At the r2SCAN+rVV10 level, yttrium sesquitelluride [C2/c, #15] shows an electron effective mass m* of 0.33 m_e. At the DFT (r2SCAN) level, SrPd<sub>4</sub>As<sub>2</sub> (strontium palladium arsenide) [Cmmm, #65] shows a maximum ρλ over the transport axes of 19.5 ×10⁻¹⁶ Ω m². According to DFT (r2SCAN), intermetallic Ba<sub>2</sub>AgSn<sub>7</sub> [P-4m2, #115] has a Ba 5p PDOS per atom integrated over occupied states of 6.0, a DOS-weighted average of E − E<sub>F</sub> over occupied Ba 5p states of -14.54 eV, an Ag 4d PDOS per atom integrated over occupied states of 9.9, a DOS-weighted average of E − E<sub>F</sub> over occupied Ag 4d states of -4.71 eV, a Sn 5s PDOS per atom integrated over occupied states of 1.5 and a DOS-weighted average of E − E<sub>F</sub> over occupied Sn 5s states of -7.39 eV. At the DFT (r2SCAN) level, intermetallic MgV<sub>2</sub>Rh<sub>3</sub> [P4/mmm, #123] shows an abs(C<sub>Q</sub>) for V of 1.55 MHz and a highest-frequency V NQR line of 0.332 MHz. At the DFT (r2SCAN) level, Sc<sub>12</sub>Cr<sub>5</sub>C<sub>15</sub> (scandium chromium carbide) [P-62m, #189] shows a μ<sub>0M</sub> of 0.046 T and a Fermi-level spin polarization of -16 %. According to DFT (r2SCAN), intermetallic Ba<sub>3</sub>CaPt [Pm-3m, #221] has a colour parameter L* of 79, a colour parameter a* of -3, a CIE b* of 38 and a colour coordinate C* (CIELAB) of 38. According to r2SCAN+rVV10, CsYFeS<sub>3</sub> (cesium yttrium iron sulfide) [P2<sub>1</sub>/m, #11] has an effective mass of holes in the b direction of 4.6 m_e. According to DFT (r2SCAN), DyPtP [P-6m2] has a bulk modulus of 140 GPa. According to DFT (r2SCAN), intermetallic Ta<sub>2</sub>Nb<sub>5</sub>Sn [I4/mmm, #139] has a shear modulus μ of 52.1 GPa, a modulus of elasticity of 142 GPa, a negative ratio of transverse to axial strain of 0.36, a ρ of 10.6 g/cm³, a bulk modulus of elasticity of 175 GPa and a Ranganathan–Ostoja-Starzewski anisotropy index of 0.13. According to DFT (r2SCAN), AgGeTaO<sub>5</sub> [C2/c, #15] has a bulk modulus of 101 GPa. At the DFT (r2SCAN) level, intermetallic VIr<sub>5</sub>Al<sub>4</sub> [P4/mmm, #123] shows an average Bader volume per V atom of 9.5 Å3, an average Bader volume per Ir atom of 21.9 Å3 and an average Bader volume per Al atom of 4.0 Å3. According to r2SCAN+U, Sr<sub>3</sub>LaMn<sub>2</sub>Ti<sub>2</sub>O<sub>12</sub> [R-3m, #166] has an average spin moment per Mn atom including induced moments of 3.5 Bohr magnetons. At the DFT (r2SCAN) level, AgCrTiS<sub>4</sub> (silver chromium titanium sulfide) [I2<sub>1</sub>2<sub>1</sub>2<sub>1</sub>, #24] shows a V<sub>zz</sub>(Ti) of -1.72 ×10²¹ V/m², an asymmetry parameter of the electric field gradient at Ti of 0.18, an abs(C<sub>Q</sub>) for Ti of 10.3 MHz and a highest-frequency Ti NQR line of 2.19 MHz. At the DFT (r2SCAN) level, YMg9Cu3 [C2/m] shows a C<sub>abs</sub>/V of a small sphere in water (400–700 nm) of 15 μm²/μm³ and a C<sub>abs</sub>/V of a small sphere in water (700–1350 nm) of 3.7 μm²/μm³. At the hybrid DFT (HSE06) level, Ag<sub>3</sub>PdF<sub>8</sub> (silver palladium fluoride) [R-3m, #166] shows a calculated spin-resolved band gap (one channel) of 2.34 eV. At the r2SCAN+U level, CaCo3V4O12 [P1] shows a magnetic moment of 0.00 μB/atom. According to DFT (r2SCAN), β-lithium nitride has an elastic constant C<sub>11</sub> of 140 GPa, an elastic constant C<sub>12</sub> of 53.4 GPa, an elastic constant C<sub>13</sub> of 17.5 GPa, an elastic constant C<sub>33</sub> of 186 GPa and an elastic constant C<sub>44</sub> of 44.4 GPa. At the hybrid DFT (HSE06) level, Ba2CrAmO6 [Fm-3m] shows a largest unsigned sphere-projected magnetic moment among americium sites of 3.94 Bohr magnetons and a largest unsigned sphere-projected magnetic moment among chromium sites of 2.50 Bohr magnetons. At the r2SCAN+rVV10 level, K<sub>2</sub>CaUTe<sub>4</sub> (potassium calcium uranium telluride) [P2/m, #10] shows a mean Bader charge on potassium atoms of 0.79 e, a mean Bader charge on calcium atoms of 1.47 e, a mean Bader charge on uranium atoms of 1.82 e and a mean Bader charge on tellurium atoms of -1.22 e. At the r2SCAN+rVV10 shifted to the HSE06 gap level, NaCrSnSe<sub>4</sub> (sodium chromium tin selenide) [Pm, #6] shows a n(589 nm) nearly ⊥ ab of 2.92, a n (E ∥ b, λ = 589 nm) of 3.40 and a real part of the refractive index at 589 nm with the electric field 6° off the a axis of 3.42. At the DFT (r2SCAN) level, intermetallic ZnGa<sub>12</sub>Al<sub>7</sub> [R-3, #148] shows an unscreened Drude ħω_p of 6.79 eV, a lowest bare plasma energy over all polarisations of 6.43 eV, a lowest plasmon energy ħω_pl of 14.22 eV, a negative of the ratio of the real to the imaginary part of the permittivity at 633 nm of 2.2, an opaque-surface solar absorptance α<sub>sol</sub> of 10 % and a luminous transmittance T<sub>lum</sub> for a 10 nm thin film of 9 %. According to r2SCAN+rVV10, C<sub>11</sub>H<sub>20</sub>Cl<sub>2</sub>GeN<sub>2</sub> [Cc, #9] has an electron mass 3° off the c-axis of 4.4 m_e, a m<sub>e</sub>* at 3° from the (100) plane normal of 5.3 m_e and a m<sub>e</sub>* along b of 7.8 m_e. According to r2SCAN+U shifted to the HSE06 gap, BaFe<sub>3</sub>(CO<sub>3</sub>)<sub>4</sub> [R3, #146] has an absorption threshold for vertical transitions at α = 1 μm⁻¹ of 3.91 eV, a calculated absorption onset relative to the band gap of 0.12 eV, an absorption threshold for vertical transitions at α = 10 μm⁻¹ of 6.18 eV, a direct absorption coefficient at 589 nm of 0.00 per μm and an ideal solar cell efficiency for a 0.5 μm thick absorber with direct absorption only of 0.1 %. At the r2SCAN+rVV10 level, RbCuAuCl<sub>6</sub> (rubidium copper gold chloride) [P1, #1] shows a minimum Cu–Cl interatomic distance of 2.19 Å, a minimum Au–Cl interatomic distance of 2.27 Å and a minimum Rb–Cl interatomic distance of 3.26 Å. According to r2SCAN shifted to the HSE06 gap, Mg<sub>5</sub>Se<sub>4</sub>S [Immm, #71] has a calculated absorption onset relative to the band gap of 1.13 eV, an absorption threshold for vertical transitions at α = 10 μm⁻¹ of 4.66 eV, a direct absorption coefficient at 589 nm of 0.00 per μm and an ideal solar cell efficiency for a 0.5 μm thick absorber with direct absorption only of 0.3 %. At the r2SCAN+rVV10 level, BaNbS<sub>4</sub> (barium niobium sulfide) [C2/c, #15] shows an imaginary part of the dielectric constant due to interband transitions at 0.5 eV of 1.8, an imaginary part of the dielectric constant due to interband transitions at 0.75 eV of 0.41, an imaginary part of the dielectric constant due to interband transitions at 1 eV of 0.16, an imaginary part of the dielectric constant due to interband transitions at 1.25 eV of 3.3, an imaginary part of the dielectric constant due to interband transitions at 1.5 eV of 5.6 and an imaginary part of the dielectric constant due to interband transitions at 2 eV of 3.1. At the DFT (r2SCAN) level, Zr<sub>2</sub>Cr<sub>2</sub>Si<sub>2</sub>C [C2/m, #12] shows an elastic constant C<sub>46</sub> of 9.6 GPa. According to DFT (r2SCAN), NaBiCd2F8 [I4/mmm] has a minimum Cd–F interatomic distance of 2.35 Å, a minimum Bi–F interatomic distance of 2.36 Å and a minimum Na–F interatomic distance of 2.40 Å. At the DFT (r2SCAN) level, intermetallic Mg<sub>5</sub>Ga [Amm2, #38] shows a maximum ρλ over the transport axes of 13.3 ×10⁻¹⁶ Ω m². According to r2SCAN+U, Sc<sub>3</sub>MoO<sub>7</sub> (scandium molybdenum oxide) [C222<sub>1</sub>, #20] has an effective mass of holes in the b direction of 1.4 m_e, a hole effective mass along the a axis of 1.9 m_e and a m<sub>h</sub>* (∥ c) of 3.4 m_e. According to r2SCAN+rVV10, LiTlMg2Cl6 [C2/c] has an E<sub>f</sub> of -1.91 eV per atom. According to r2SCAN+U, K2Co(SeO4)2·2H2O [P-1] has an elastic constant C<sub>11</sub> of 99.5 GPa, an elastic constant C<sub>12</sub> of 31.2 GPa, an elastic constant C<sub>13</sub> of 20.0 GPa, an elastic constant C<sub>22</sub> of 49.3 GPa, an elastic constant C<sub>23</sub> of 17.8 GPa and an elastic constant C<sub>33</sub> of 58.2 GPa.